Calculated properties

Q: What does r2SCAN+rVV10 give for the reaction Ru(acac)3 → C15H20O6Ru* + H* (by C-H scission; Ru(acac)3 = tris(acetylacetonato)ruthenium) at a full inhibitor layer of acetic acid (bound by AcOH → C2H3O2* + ½ H2; 7.6 per nm²) on bare (0001) face of ruthenium (1.57 nm² supercell) (remark: not checked against measurements; a product has no bond to the surface, and might desorb; the inhibitors move aside, over an unknown barrier)?
A: The reaction energy with the products still adsorbed, referenced to the separated reactants is 0.81 eV.

Task: estimate the transition-state theory on rev-vdW-DF2//r2SCAN+rVV10 result for the reaction [C2H5O]* + Ru(chd)(CO)3 → [C2H5O]Ru(chd)(CO)2* + CO (Ru(chd)(CO)3 = tricarbonyl(1,3-cyclohexadiene)ruthenium) at a full inhibitor layer of ethanol (bound by EtOH → C2H5O* + ½ H2; 6.7 per nm²), less one molecule per cell, on TiN (100), bare (lateral cell area 1.78 nm², under 10 Pa of gas) (remark: not checked against measurements; from a constrained structure, not a true saddle; with estimated vibrations).
Answer: log10 of the rate constant from the adsorbed state in s⁻¹ at 250 °C -25.3

Q: What does ωB97M-V//r2SCAN+rVV10 give for the reaction [CH3S]* + HfCl4 → Cl* + [CH3S]HfCl3 at a full inhibitor layer of methanethiol (bound by MeSH + OH* → CH3S* + H2O; 3.3 per nm²), less one molecule per cell, on amorphous HfO<sub>2</sub> with 6.7 OH/nm² (1.19 nm² supercell) (remark: not checked against measurements; in the adsorbed product the ligand only bridges to the surface; one patch of a glass that a learned potential made)?
A: The reaction energy with the products still adsorbed, referenced to the separated reactants is -1.67 eV.

Task: estimate the transition-state theory on optB88-vdW//r2SCAN+rVV10 result for the reaction [C6H5O]* + MoO2Cl2 → Cl* + [C6H5O]MoO2Cl at a full inhibitor layer of phenol (bound by phenol + OH* → C6H5O* + H2O; 4.1 per nm²), less one molecule per cell, on amorphous SiO2 with 4.1 OH per nm² (1.45 nm² cell, gas at 10 Pa) (remark: not checked against measurements; one patch of a glass that a learned potential made; the slab has a lower form; with estimated vibrations).
Answer: log10 of the rate constant from the adsorbed state in s⁻¹ at 400 °C -1.9

Q: What does transition-state theory on rev-vdW-DF2//r2SCAN+rVV10 give for the reaction Hf(NMe2)4 → C8H23HfN4* + H* (by C-H scission; Hf(NMe2)4 = tetrakis(dimethylamido)hafnium) at a full inhibitor layer of pinacolborane (bound by HBpin → BC6H12O2* + ½ H2; 2.7 per nm²) on bare (110) face of tungsten (lateral cell area 1.48 nm², under 10 Pa of gas) (remark: not checked against measurements; a product has no bond to the surface, and might desorb; with estimated vibrations)?
A: The common logarithm of the rate coefficient for the reverse process (per second) at 250 °C is -1.1.

Q: What does transition-state theory on r2SCAN+rVV10 give for the reaction Co(iPr-amd)2 → C16H33CoN4* + H* (by C-H scission; Co(iPr-amd)2 = bis(N,N'-diisopropylacetamidinato)cobalt) on bare (111) face of copper (lateral cell area 1.48 nm², under 10 Pa of gas) (remark: this method missed its lab check on sticking probabilities; a lower, reacted state exists; assumes that the H is carried off; the adsorbed molecule has a nearly broken bond)?
A: The log10 of the net rate per site in s⁻¹ at 150 °C, for this reaction in the absence of competing ones is 3.9, the log10 of the net rate per site in s⁻¹ at 250 °C, for this reaction in the absence of competing ones is 4.1, the log10 of the net rate per site in s⁻¹ at 350 °C, for this reaction in the absence of competing ones is 3.9 and the log10 of the net rate per site in s⁻¹ at 450 °C, for this reaction in the absence of competing ones is 3.1.

Q: What does RPBE//r2SCAN+rVV10 give for the reaction MoO2Br2 → MoO2Br* + Br* on disordered RuO<sub>2</sub>/Ru(0001) with 3.8 OH nm⁻², a stand-in for ruthenium's native oxide (1.57 nm² supercell) (remark: r2SCAN+rVV10 missed its lab check on barriers; includes a change of the surface's moments; its electronic state is in doubt; one patch of a glass that a learned potential made; the adsorbed molecule has a nearly broken bond; the saddle may be that of another motion)?
A: The activation energy from the adsorbed state is 0.84 eV.

Q: What does transition-state theory on r2SCAN+rVV10 give for the reaction [C6H13S]* + MoO2Cl2 → Cl* + [C6H13S]MoO2Cl* at a full inhibitor layer of hexanethiol (bound by HexSH → C6H13S* + ½ H2; 5.9 per nm²), less one molecule per cell, on bare (110) face of molybdenum (lateral cell area 1.54 nm², under 10 Pa of gas) (remark: not checked against measurements; from a constrained structure, not a true saddle; other bonds change too; the adsorbed precursor is ionized, so this holds only at about one per cell; the reference layer relaxed to a lower form; the top may be a constrained point on the way into the layer; with estimated vibrations)?
A: The log10 of the net rate per site in s⁻¹ at 250 °C, for this reaction in the absence of competing ones is -3.3, the log10 of the net rate per site in s⁻¹ at 400 °C, for this reaction in the absence of competing ones is -2.7 and the log10 of the net rate per site in s⁻¹ at 550 °C, for this reaction in the absence of competing ones is -2.2.

Q: What does ωB97M-V//r2SCAN+rVV10 give for H2 adsorbed on amorphous Si3N4 with 4.3 NH2 and 4.3 NH per nm², carrying the product of N-H* + Ru(dmpd)2 → N-Ru(dmpd)* + Hdmpd (1.16 nm² supercell) (remark: not checked against measurements; one patch of a glass that a learned potential made; the precursor's own reaction is doubtful; the slab has a lower form)?
A: The energy change on adsorption of the intact molecule (negative if bound) is -0.22 eV.

Q: What does r2SCAN+rVV10 give for the reaction O-H* + Hf(NMe2)4 → O-Hf(NMe2)3* + HNMe2 (Hf(NMe2)4 = tetrakis(dimethylamido)hafnium) at a full inhibitor layer of butylphosphonic acid (bound by BuPO3H2 → PC4H10O3* + H*; 2.8 per nm²) on wurtzite CoO(0001) with 5.7 bridging OH per nm² (a model of cobalt's native oxide) (1.40 nm² cell) (remark: a surface atom is drawn up, over an unknown barrier; an unconfirmed saddle; other bonds change too)?
A: The Bader partial charge on the reacting O atom in the transition-state structure is -1.31 e, the Bader partial charge on the reacting H atom in the transition-state structure is 0.58 e, the Bader partial charge on the reacting Hf atom in the transition-state structure is 2.49 e and the Bader partial charge on the reacting N atom in the transition-state structure is -1.25 e.

Q: What does HSE06-D3(BJ)//r2SCAN+rVV10 give for the reaction [C6H7N]* + HfCl4 → [C6H7N]·HfCl4 at a full inhibitor layer of aniline (bound by aniline → aniline*; 0.9 per nm²) on amorphous Al2O3 with 7.2 F per nm² (1.11 nm² cell) (remark: not checked against measurements; one patch of a glass that a learned potential made; the slab has a lower form)?
A: The overall energy change of reaction from isolated reactants to isolated products is 1.24 eV.

Task: estimate the optB88-vdW//r2SCAN+rVV10 result for the reaction C5H13O2Si* + H* → C3H8 + C2H6O2Si* at a full inhibitor layer of trimethoxy(propyl)silane (bound by Si(nPr)(OMe)3 + H* → SiC5H13O2* + CH4O; 2.0 per nm²) on OH-terminated a-WO<sub>3</sub> (4.1 OH/nm²) as a model for tungsten native oxide (1.46 nm² supercell) (remark: r2SCAN+rVV10 missed its lab check on layers' densities and losses; a structure isn't fully relaxed; one patch of a glass that a learned potential made).
Answer: overall reaction energy to the desorbed, non-interacting products 1.87 eV and reaction energy for desorption of the gaseous product 0.31 eV